According to PBEsol, In2O3 in C2/m has a theoretical band gap of 0.54 eV. In the lab, In2O3 (Ia-3) shows a band gap of 2.61 eV.

According to r²SCAN, Rb₂Ag₂TiSe₄ in C222, #21 has an absorption edge at α = 10 μm⁻¹ of 2.365 eV, a R at 589 nm of 24.23 %, a refractive index n (λ = 589 nm) of 2.932, an optical constant k at λ = 589 nm of 0.135, a refractive index n (λ = 193 nm) of 2.083 and an optical constant k at λ = 193 nm of 1.048.

At the PBEsol+SOC level, MnRu in Pm-3m (on the lattice of MnFe) shows a near-Fermi-level density of states (DOS, window half-width ≈ 0.2 eV) of 0.979 states/eV per atom, a maximum spin magnetic moment on a single atom of 2.388 Bohr magnetons and a maximum absolute local orbital moment of 0.020 Bohr magnetons.

According to r²SCAN, Au₈Ag₃ in C2/m, #12 has an a-axis length of 9.240 Å, a cell length b of 4.099 Å, a c of 10.50 Å, a mass density of 16.42 g/cm^3, a mean NN distance of 2.903 Å and an interaxial angle β in the conventional cell of 104.9 degrees.